Simulation summary

Sc3CoAu2 in P4/mmm, Nb substituting for Sc (13-fold site), 1 in 12 by DFT (r2SCAN) (remark: doubtful: two programs disagree under PBEsol) -> total magnetic moment per cell 2.91 μ_B
InHS in P-1, As substituting for S, 1 in 8 by TM -> total magnetic moment per cell 1 μ_B, maximum local spin moment 0.219 μ_B